DFT results

(Zn, Si)-codoped w-AlN with Zn on 8.33% and Si on 8.33% of cation sites, zero external stress, random alloy modelled by one Al₄₀Zn₄Si₄N₄₈ SQS / HSE06 on r2SCAN+rVV10 geometries (remark: this method missed its lab check) / calculated energy band gap (counting any defect levels): 4.69 eV
wurtzite Al0.67Sc0.33N with Ga on 50% of the cation sites, stress-free, one quasi-random Ga24Sc16Al8N48 cell / HSE06 on r2SCAN+rVV10 geometries (remark: this method missed its lab check) / calculated energy band gap (counting any defect levels): 4.02 eV
wurtzite GaN with Ca on 8.33% of the cation sites and Si on 8.33% of the cation sites, (0001) film at +2% biaxial strain, one quasi-random Ga40Ca4Si4N48 cell / HSE06 on r2SCAN+rVV10 geometries (remark: this method missed its lab check) / calculated energy band gap (counting any defect levels): 2.79 eV
polar orthorhombic (Pca21) Hf0.5Zr0.5O2 with Ti on 3.12% of the cation sites, stress-free, one quasi-random Zr16Hf15TiO64 cell, uniform polarization reversal with oxygen crossing the cation planes, through Pbcm / HSE06 on r2SCAN+rVV10 geometries / calculated energy band gap (at the transition state): 4.79 eV
zb-Ga₀.₇₅Sc₀.₂₅N:B with B on 4.17% of cation sites, zero external stress, random alloy modelled by one Ga₃₄Sc₁₂B₂N₄₈ SQS / DFT-LDA (remark: the same calculation in HSE06 missed its lab check) / calculated energy band gap (counting any defect levels): 2.61 eV
P21/c-phase ZrO₂ with 12.5% Ge on cation sites, the dopants filling adjacent cation planes in turn, with the plane normal along the polar phase's b axis, Zr₂₈Ge₄O₆₄ cell at its equilibrium lattice parameters / HSE06 on r2SCAN+rVV10 geometries (remark: not checked against measurements; the monoclinic phase is strongly distorted) / calculated energy band gap (counting any defect levels): 5.39 eV
orthorhombic antipolar ZrO₂ (space group No. 61, Pbca) containing yttrium on 3.12% and niobium on 3.12% of its cation sites, zero external stress, random alloy modelled by one Zr₃₀YNbO₆₄ SQS / HSE06 on r2SCAN+rVV10 geometries (remark: not checked against measurements) / calculated energy band gap (counting any defect levels): 4.74 eV
wurtzite AlN alloyed with La at 4.17% of the cation sites, zero external stress, random alloy modelled by one Al₄₆La₂N₄₈ SQS / HSE06 on r2SCAN+rVV10 geometries (remark: this method missed its lab check) / calculated energy band gap (counting any defect levels): 4.79 eV
h-BN-like AlN with 8.33% Sc substitution on the cation sublattice, layers constrained to be planar, epitaxially strained to the (0001) plane of the wurtzite phase at +3% biaxial strain, single Al₄₄Sc₄N₄₈ SQS / DFT (r2SCAN) (remark: the same calculation in HSE06 missed its lab check) / calculated energy band gap (counting any defect levels): 3.07 eV
zb-GaN:Sc with Sc on 25% of cation sites, zero external stress, random alloy modelled by one Ga₃₆Sc₁₂N₄₈ SQS / HSE06 on r2SCAN+rVV10 geometries (remark: this method missed its lab check) / calculated energy band gap (counting any defect levels): 3.62 eV
layered hexagonal (held flat) ZnO with Mg on 58.3% of the cation sites, stress-free, one quasi-random Mg28Zn20O48 cell / HSE06 on r2SCAN+rVV10 geometries (remark: this method missed its lab check) / calculated energy band gap (counting any defect levels): 3.62 eV
wurtzite-structure AlN with 6.25% cation-site occupancy by hafnium and 2.08% charge-compensating metal-site vacancies, zero stress, single Al₄₄Hf₃N₄₈ SQS, lowest-energy unconstrained switching path found, 48 f.u. reversed / HSE06 on r2SCAN+rVV10 geometries / calculated energy band gap (at the transition state): 3.83 eV